Simulation summary

| Compound | Symmetry | Functional | Volume per atom [Å³/atom] |
|---|---|---|---|
| La10Ge4N3 | #139 | DFT (r2SCAN) | 26 |